- PbSnS₃ (Pm3̄m, cubic), at 12 GPa: r²SCAN B0 120 GPa
- SrCaSCl₂ (P2/m, monoclinic): rVV10 hole conductivity effective mass (directional harmonic mean) 1.074 m_e
- Ir₅Pd (P4/mmm, tetragonal): GGA-PBEsol B0 346 GPa
- Mg₁₂Zn₂In₃Ga (P6̄, hexagonal), ε_biax = +1% in the (101̄0) plane: r²SCAN DOS near EF (about ±0.4 eV) 0.363 states/eV per atom, strain energy 1.304 meV/atom, direction-averaged in-plane stress σip (positive for tension) 0.807 GPa
- AgZn₂AlTe₄ (I4̄2m, tetragonal): r²SCAN heat of formation -0.50 eV per atom
- Hf₂Ag (Cmmm, orthorhombic): GGA-PBEsol (remark: without LO-TO splitting) top zone-centre optical mode 149 cm⁻¹
- RbKTe₅ (Cm, monoclinic): vdW-DF-C09 atomic volume 37.0 Å³ per atom
- NaSr₂Pb₂B₃N₆ (Fmmm, orthorhombic): rev-vdW-DF2 electron effective mass 0.48 m_e
- Mo₃MnSn₂C₂ (P3m1, trigonal): PET-OMat-S (machine-learned potential) B0 114 GPa
- ScNi4Zn (F-43m): r²SCAN heat of formation -0.39 eV per atom
- Ag₂MnI₆ (Fm3̄m, cubic): PBEsol+SOC DOS near EF (about ±0.2 eV) 0.428 states/eV per atom, max. atomic spin moment ms 3.264 μB, maximum on-site orbital magnetic moment (absolute value) 0.088 μB
- Cd₂HgSe₂Te (P3m1, trigonal): MACE-MPA-0 (machine-learned potential) Hill-averaged shear modulus GH 13.53 GPa, E_Hill 36.27 GPa, C11 60.25 GPa, C12 28.82 GPa, C13 24.64 GPa, C33 65.28 GPa
- Sr₃Au₂Sn₃Pb (P1, triclinic), Cm-ordered, unlike-pair fraction 33%: r²SCAN calculated energy gap 0.00 eV
- Sr₂Bi₂O₇ (C2/m, monoclinic): PET-OMat-S (machine-learned potential) B0 61 GPa
- C₁₀H₁₀Cl₂HgN₆O₂ (P1̄, triclinic), at 4.5 GPa: rVV10 (remark: without LO-TO splitting) top zone-centre optical mode 3380 cm⁻¹
- Ti₂ZrCo₃ (P4/mmm, tetragonal): vdW-DF-cx DOS near EF (about ±0.2 eV) 0.865 states/eV per atom
- hafnium monosulfide (P6₃/mmc, hexagonal): MS-PBEl atomic volume 16.8 Å³ per atom
- Cs3FeS4 (I4/mmm): r²SCAN (remark: not the ground state) heat of formation -0.85 eV per atom
- TaNbV2S6 (R3): GGA-PBEsol DOS near EF (about ±0.2 eV) 0.502 states/eV per atom
- B2NSb, sheet, +2.25% biaxial strain in its plane: GGA-PBEsol strain energy 10.45 meV/atom, mean in-plane stress (σxx + σyy)/2 (negative in compression) 2.215 N/m
- ScPd₅Sb (P4/mmm, tetragonal): PET-MAD-S 1.6 (machine-learned potential) C44 63.68 GPa, polycrystalline Poisson's ratio ν (Hill average) 0.334, aggregate compressional wave velocity VP 4.449 km/s, shear sound speed (polycrystalline) 2.222 km/s, θD from the mean sound velocity 287.4 K
- Sc₂S₂Te (Immm, orthorhombic): PET-OMat-S (machine-learned potential) (remark: without LO-TO splitting) top zone-centre optical mode 312 cm⁻¹
- B2 cadmium monoxide: r2SCAN+D3(BJ) DOS near EF (about ±0.2 eV) 0.262 states/eV per atom, mean magnitude of the group velocity on the Fermi surface 1.505 10⁵ m/s
- FeTaTe₃ (P2₁/m, monoclinic), ferromagnetic order: rev-vdW-DF2 heat of formation -0.23 eV per atom